Q: What does r²SCAN give for Ca2NiIrSn2 [Ibam]?
A: The states at the Fermi level is 0.62 per eV per atom.

Task: estimate the r2SCAN+rVV10 result for Ba4GaBi8 [Pmm2].
Answer: states at the Fermi level 0.38 per eV per atom

Q: What does r²SCAN give for V4W3Ru2 [P-3m1]?
A: The states at the Fermi level is 0.59 per eV per atom.

Q: What does r²SCAN give for Ba2AgAu7 [P-4m2]?
A: The states at the Fermi level is 0.23 per eV per atom.

Q: What does r²SCAN give for CuAlAsO [P4/nmm]?
A: The states at the Fermi level is 0.18 per eV per atom.

Task: estimate the r²SCAN result for SrMo6Se4S4 [P1].
Answer: states at the Fermi level 0.20 per eV per atom

Q: What does r²SCAN give for Fe3Rh13 [Amm2]?
A: The states at the Fermi level is 1.03 per eV per atom.

Q: What does r²SCAN give for Zr5Rh [P4/mmm]?
A: The states at the Fermi level is 1.01 per eV per atom.